| compound | case | functional | remark | E_seg at the most stable site vs. the same site type in bulk RuAl (negative if bound) [eV] |
|---|---|---|---|---|
| Co_Ru at the Σ5(210)[001] STGB in RuAl (CsCl structure) | 0.84 solutes per nm² of boundary | r2SCAN meta-GGA | not checked against measurements; the functionals disagree on the sign | -0.27 |